DFT results

formula & symmetry & system & theory & remark & result \\
\hline
AuOCl & R-3 & P substituting for O, 1 in 12 & r2SCAN+D3(BJ) & - & calculated width of the largest electronic gap close to EF 0.689 eV; calculated energy separation between the highest filled and lowest empty states 0.689 eV \\
Mg2SnZnO4 & Pm & Bi substituting for Sn, 1 in 4 & DFT-PBEsol & - & substitutional energy 1.40 eV \\
Fe3Ir & R-3m & (0001) surface, 4.3 Å film & DFT (LDA) & - & calculated band gap 0.00 eV \\
barium ruthenium iridium arsenide BaRuIrAs2 & - & slab cut parallel to the (100) plane, around 8 angstroms thick, outermost ruthenium swapped out for rhodium & DFT-PBEsol & - & ⟨dNN⟩ 2.587 angstrom; thickness d from the bottommost to the topmost atom 6.754 angstrom; shortest interatomic distance between a substituted site and the remainder of the film 2.363 angstrom \\
orthorhombic zirconium cobalt germanide Zr3CoGe2 & No. 62 & - & OFR2 & - & calculated band gap 0.00 eV \\
monoclinic N8Si5Sn & No. 6 & neutral V_N (site 4 of 8), calculated in a cell of 28 atoms & mBJ & - & net μ_spin per cell 1 μB; largest atomic spin magnetic moment 0.223 μB \\
Sr2HgP2 & Cmc21 & - & BEEF-vdW & - & VRH shear modulus G 24.44 GPa; E_VRH 61.27 GPa; VRH Poisson's ratio 0.254 \\
Sc2NiGa & P4/mmm & - & DFT-PBEsol & without LO-TO splitting & highest-frequency Γ mode without LO–TO splitting 264 cm^-1 \\
NbNiSi & P4/nmm & (100) surface, 8.8 Å film & r2SCAN+rVV10 & - & workfunction 4.45 eV \\
tetragonal barium iron bismuth oxide Ba2FeBiO6 & No. 139 & neutral H_i, calculated in a cell of 30 atoms & vdW-DF2 & not the ground state & D(E) averaged from about 0.4 eV below to about 0.4 eV above EF 0.372 states/eV per atom; spin polarisation of the electronic states near the Fermi level -79.08 %; net μ_spin per cell 7.959 μB; largest atomic spin magnetic moment 2.306 μB \\
cubic intermetallic Mn4Co8SnPb3 & No. 221 & - & r2SCAN+rVV10 & - & formation energy per atom 0.06 eV atom⁻¹ \\
hexagonal copper(III) fluoride (CuF3) & No. 182 & neutral O_i, calculated in a cell of 24 atoms & DFT-r2SCAN & doubtful & largest atomic spin magnetic moment 1.126 μB \\
monoclinic ReS6Se2Ta3 & No. 8 & P_Se, substituted fraction x = 1/4 & r2SCAN+D3(BJ)-ATM & - & substitutional energy 1.51 eV \\
monoclinic barium platinum boride Ba3Pt7B2 & No. 12 & Ga_B, substituted fraction x = 1/6 & SevenNet-0 (machine-learned potential) & - & substitutional energy -0.58 eV \\
monoclinic Ga2SeTe & No. 12 & 2D sheet, 3L & MS0 & - & hole effective mass (harmonic mean over directions) 2.108 m_0 \\
monoclinic intermetallic La2NiAgZn(001) surface & No. 11 & 6.9 Å thick & DFT-HSE06 & - & calculated band gap 0.00 eV \\